Calculated properties

[r2SCAN+rVV10] barium strontium titanium oxide (Ba2SrTi2O7) (I4mm, tetragonal): fraction of the Wulff shape covered by the predominant {hkl} family = 46 %, elongation of the equilibrium crystal shape = 1, formation energy of a 5-nanometer particle = -3.303 eV/atom
[r2SCAN] niobium vanadium phosphide (NbV15P64) (C2, monoclinic): heat of formation = -0.4 eV/atom
[r2SCAN+rVV10] rubidium lithium tantalum oxide (RbLi6TaO6) (R-3m, rhombohedral): G-modulus = 64 GPa, Young's modulus = 161 GPa
[r2SCAN] intermetallic Ta7Al (Pm-3, cubic): heat of formation = -0.1 eV/atom
[r2SCAN+rVV10] tin arsenide (Sn3As4) (P-43m, cubic): ρ_calc = 5.65 g/cm3, formation energy with respect to competing phases = 14 meV atom⁻¹, atomization energy per atom = 3.30 eV/atom
[LDA] intermetallic LaAg(111) (Pm-3m, cubic): work function φ = 3.1 eV
[r2SCAN] PrAl2Si2 (P-3m1), (0001) surface: work function φ = 4.3 eV
[r2SCAN] lanthanum molybdenum oxide (La5Mo2O12) (C2/m, monoclinic) (remark: the magnetic order is undecided): net magnetic moment μ = 0.1 μB/atom
[PET-MAD, by classical dynamics at 300 K] intermetallic Sc6Pt5Ag (Immm, orthorhombic), temperature: 1200: linear CTE at 300 K (MD, universal potential) = 15.9 ppm/K
[r2SCAN] calcium vanadium oxide (CaV3O8) (P21/m, monoclinic): K0 = 81 GPa
[r2SCAN+U] barium cerium manganese oxide (Ba2CeMnO5) (Cmc21, orthorhombic): volume per atom = 17 Å3/atom
[HSE06] Ni2Te3O8 (C2/c): computed Eg (direct) = 4.40 eV